Computed values

[RPBE//rev-vdW-DF2] Si2H6* + Cl* → SiH3SiH2* + HCl* on Ni/Si-terminated NiSi(111) with 6.9 Cl/nm² precoverage, A = 1.16 nm² (remark: the surface itself rearranges): reverse Ea relative to isolated adsorbed products = 1.31 eV
[r2SCAN+rVV10//rev-vdW-DF2] formation of HCO* and OH* from HCOOH* on ruthenium (0001) precovered with CO at an areal density of 5.9 × 10¹⁴ cm⁻², A = 1.02 nm² (remark: the same calculation in rev-vdW-DF2 missed its lab check on clean surfaces' barriers; an adsorbed state may be short-lived): reverse Ea relative to isolated adsorbed products = 0.90 eV
[RPBE//rev-vdW-DF2] surface reaction Si2H6* → SiH3SiH2* + H* over Ir(111) at a Me-amd coverage of 2.5 per nm², 1.61 nm² cell, Me-amd: N,N'-dimethylacetamidinate (remark: a bond is so stretched that an adsorbate may be little more than its pieces; the saddle is mainly another motion than the bond's breaking; further bonds break past the saddle): reverse Ea relative to isolated adsorbed products = 2.22 eV
[RPBE//rev-vdW-DF2] the reaction Si3H8* → SiH3SiH2* + SiH3* on Si-terminated PtSi(011) (axes b < a < c) precovered with 15.8 Si per nm², 1.58 nm² cell (remark: the surface itself rearranges; the layer rearranges into a lower form than its reference; the search may have missed a lower arrangement of the layer): reverse Ea relative to isolated adsorbed products = 2.45 eV